Calculations on cleavage on the (110) plane of copper dialuminide (CuAl2) (#140) (C16 structure, cut between atomic planes 1.35 Å apart, with 1 Al per cell outermost on one side and 2 Al per cell on the other) with r²SCAN yield a traction at a rigid opening displacement of 0.15 Å of 10.0 GPa, a traction at a rigid opening displacement of 0.3 Å of 15.2 GPa, a traction at a rigid opening displacement of 0.45 Å of 16.9 GPa, a traction at a rigid opening displacement of 0.52 Å of 17.0 GPa, a traction at a rigid opening displacement of 0.6 Å of 16.9 GPa and a traction at a rigid opening displacement of 0.8 Å of 15.6 GPa.
With r2SCAN+rVV10, we obtain for the short-circuited TaN(111)/wz-Al0.86Sc0.14N(0001)/TaN(111) heterostructure with each electrode terminated by its N plane (8 cation planes thick, ordered alloy with zigzag chains of the rarer cation, rock-salt TaN strained to fit the film, abrupt single-domain model) (remark: this method missed its lab check; an electrode reconstructed; includes any change in the interface's bonding) a Φn(P away from electrode) − Φn(P toward electrode) of 0.05 eV and an effective screening length of 0.002 Å.